First-principles data

| Compound | Case | Functional | Remark | Result |
|---|---|---|---|---|
| clean (0001) surface of cobalt | Mo atom (bonded to 8 C, and to 4 Co of the surface) of intact adsorbed Mo(C6H6)2, coverage 1.19 per nm² | PBEsol ΔSCF on r2SCAN+rVV10 geometries | not checked against measurements; partly dissociated, with a bond stretched by over 18%; about the mean of a spin-split line; less sure for a transition metal in a compound | Mo 3d5/2 BE shift from Mo with 12 bonded C neighbors in Mo(C6H6)2 vapor (WF of the adsorbate-free surface added) 0.33 eV |
| clean (111) surface of nickel | Mo atom (in ClMoO2; bonded to 2 O and Cl, and to Ni of the surface) of reacted MoO2Cl2 (split into ClMoO2 (on Ni) and Cl (on Ni)), coverage 1.20 per nm² | RPBE ΔSCF on r2SCAN+rVV10 geometries | not checked against measurements; other products may be lower; less sure for a transition metal in a compound | vacuum-referenced Mo 3d5/2 binding-energy shift (work function of the adsorbate-free surface added) vs. gas-phase MoO2Cl2 (Mo bonded to 2 O and 2 Cl) -4.95 eV |
| bare In0.5Ga0.5As(110) | Mo atom (bonded to 2 O and 2 Cl, and to As of the surface) of intact adsorbed MoO2Cl2, coverage 0.69 per nm² | HSE06 ΔSCF on r2SCAN+rVV10 geometries | not checked against measurements; the alloy is an ordered stand-in; less sure, as electrons probably drifted into a level that the hole pulls down; less sure for a transition metal in a compound | Mo 3d5/2 CLS (reference: Mo bonded to 2 O and 2 Cl in MoO2Cl2 gas) -3.65 eV |
| surface-hydroxylated bixbyite-structured Y2O3(111) bearing 3.1 bridge-bonded OH per nm² | Mo atom (in ClMoO2; bonded to 2 O and Cl, and to 2 O of the surface) of reacted MoO2Cl2 (split into ClMoO2 (on O and Y) and Cl (on Y)), coverage 0.52 per nm² | HSE06 ΔSCF on r2SCAN+rVV10 geometries | not checked against measurements; other products may be lower; less sure, as electrons probably drifted into a level that the hole pulls down; less sure for a transition metal in a compound | Mo 3d5/2 CLS (reference: Mo bonded to 2 O and 2 Cl in MoO2Cl2 gas) -3.42 eV |
| clean β-Si3N4(0001) slab | Mo atom (bonded to 6 C, and to Si of the surface) of intact adsorbed Mo(CO)6, coverage 0.67 per nm² | PBEsol ΔSCF on r2SCAN+rVV10 geometries | not checked against measurements; the surface is metastable, as it has a lower form; at best metastable, as a reacted form is lower; less sure for a transition metal in a compound | core-level Mo 3d5/2 binding-energy shift relative to Mo bonded to 6 C in gaseous hexacarbonylmolybdenum -0.73 eV |
| (2×2) phase of fcc-site O on Ir(111) at 1/4 ML coverage | Mo atom (bonded to O and 4 Cl, and to O of the surface) of intact adsorbed MoOCl4, coverage 0.98 per nm² | RPBE ΔSCF on r2SCAN+rVV10 geometries | not checked against measurements; at best metastable, as a reacted form is lower; less sure for a transition metal in a compound | Mo 3d5/2 CLS after adding the surface's pre-adsorption work function (ref. Mo bonded to O and 4 Cl in MoOCl4 gas) -4.42 eV |